Computed values

At the PET-MAD-S 1.6+D3(BJ) (machine-learned potential) level, chalcopyrite MgSiN₂ (under 20 GPa pressure) shows a volume per atom of 9.5 Å³/atom.
At the PET-OMat-S+D3(BJ) (machine-learned potential) level, LaSbO₄ (#15) (remark: doubtful) shows a volume per atom of 14.3 Å³/atom.
According to HSE06, Gd₃ScC (#221) (cell parameters taken from Gd₃ScO) (remark: without LO-TO splitting) has a top zone-centre optical mode of 215 cm^-1.
According to WC, MgAgCu₂ (#123) (cell parameters taken from MgRhCu₂) has a near-Fermi-level density of states (DOS, window half-width ≈ 0.2 eV) of 0.293 states/eV per atom and an average vF of 10.03 10⁵ m/s.
At the PET-OMat-S (machine-learned potential) level, SrCaLa₂Pd₄As₄ (#12) shows a shear modulus (VRH average) of 26.52 GPa, an aggregate Young's modulus Y (VRH) of 71.03 GPa, a highest Γ-point phonon frequency of the simulation cell of 213.7 cm^-1, an alloy formation enthalpy from the P3̄m1 parent compounds SrLaPd₂As₂ and CaLaPd₂As₂ of 4.312 meV atom⁻¹, a Poisson's ratio from the Hill-averaged bulk and shear moduli of 0.339 and a longitudinal sound velocity vl (polycrystalline) of 3.999 km/s.
At the r2SCAN level, Ba₂RhPd (#160) (+0.75% [11̄00] uniaxial strain) shows a lattice parameter a of 4.514 Å, a c-axis lattice parameter of 26.08 Å, a density of 5.269 g/cc, a mean NN distance of 2.937 Å, a d_min(Ba–first shell) of 3.279 Å and a distance from barium to the furthest atom in its first coordination sphere of 3.314 Å.
At the r2SCAN level, Mg2Zn3Se3TeS (Cm) shows an average high-frequency dielectric constant of 5.578 and a polarization-averaged long-wavelength refractive index of 2.362.
According to r2SCAN, LaPdGaZn (#160) has a density of 7.451 g/cc, a mean NN distance of 2.715 Å, a lattice parameter a of 4.316 Å, a c-axis lattice parameter of 15.77 Å and a mean bond length between the Zn site and its 6 nearest neighbours of 2.667 Å.